| compound | case | functional | remark | Hf 4f7/2 binding energy shift relative to the substrate peak [eV] |
|---|---|---|---|---|
| monoclinic HfO2(-111) hydroxylated to 2.3 bridged and 2.3 terminal OH groups/nm² | surface Hf atom (bonded to 6 O, and to O of the adsorbate; 2.0 Å below the adsorbate-free surface's top heavy atom) beside reacted COS (turned into CHO2S (with OH from the slab, on Hf)), adsorbed at an areal density of 0.76/nm² | HSE06 ΔSCF on r2SCAN+rVV10 geometries | its lab check passed, but had no case like this; other products may be lower; less sure for a transition metal in a compound | 0.20 |